{"formula": "bare Mo(110) versus 4H-SiC(0001), with one OH on each top Si atom", "case": "initial uptake of bis(ethylbenzene)molybdenum with no inhibitor, precursor partial pressure 10 Pa", "xc": "transition-state theory on r2SCAN+rVV10 (no better than guessing on published processes)", "remark": "this method missed its lab check on sticking probabilities; first steps on ideal surfaces, not a film's selectivity; this approach missed its lab check on selectivity; uptake on Mo(110) may be too high; uptake on hydroxylated SiC is rough", "log₁₀(r(Mo(110))/r(hydroxylated SiC)), T = 150 °C": 23.1, "log₁₀(r(Mo(110))/r(hydroxylated SiC)), T = 250 °C": 19.6, "log₁₀(r(Mo(110))/r(hydroxylated SiC)), T = 350 °C": 17.2}